Calculated properties

| compound | space group | system | theory | result |
|---|---|---|---|---|
| ScV2N2Br | P-6m2 | phosphorus-on-bromine substitution, 1 of 4 replaced | DFT (LDA) | density of electronic states g(E) within roughly 0.4 eV on either side of the Fermi level 0.724 states/eV per atom; total spin moment m_s of the cell 0.000 μ_B; maximum local spin moment 0.000 μ_B |
| VCrO2Cl2 | Pmm2 | ultrathin sheet, layer count 1 | PBEsol+U | maximum local spin moment 2.568 μ_B |